When Cd5Se4S [P3m1] is calculated with r2SCAN+rVV10, the average Cd Bader charge is 0.84 e, the average Se Bader charge is -0.82 e and the average S Bader charge is -0.94 e.

When K₃TlCe₂Se₆ [C2/m] is calculated with r2SCAN+rVV10 shifted to the HSE06 gap, the refractive index at 589 nm normal to the ab plane is 2.77, the n (E ∥ a, λ = 589 nm) is 3.52 and the refractive index along the b axis at 589 nm is 3.53.

We ran r2SCAN+rVV10 on Cs₂RbNbTe₄ [I4̄2m] and found that its main component V_zz of the EFG tensor at Te is 3.84 ×10²¹ V/m² and its asymmetry parameter η of the Te EFG tensor is 0.16.

We ran r2SCAN+rVV10 on PbBi₂S₄ [Pnma] and found that its energy above the ground-state hull is 0.0 meV/atom, its cohesive energy of the solid is 3.45 eV/atom, its calculated density is 7.15 g/cm^3 and its spin-orbit-corrected formation energy per atom is -0.390 eV/atom. Measurements on it find a density of 7.04 g/cm³ (galenabismuthite, 298 K).